DFT results

r2SCAN meta-GGA gives LaAuO3 [R-3c] (remark: without LO-TO splitting) a highest phonon wavenumber at q = 0 (without LO–TO splitting) of 535 cm-1.
HSE06 hybrid DFT gives ordered Mg0.5Zn0.5S0.75Te0.25 [P3m1] (pressurized to 6 GPa) (remark: without LO-TO splitting) a highest phonon wavenumber at q = 0 (without LO–TO splitting) of 445 cm-1.